Simulation summary

Task: estimate the r²SCAN+rVV10 with HSE06 band edges result for the hexagonal AlN (10-10)/SiO₂ (001) [P4₁2₁2] interface.
Answer: conduction band offset E_c(AlN) − E_c(SiO₂) -0.405 eV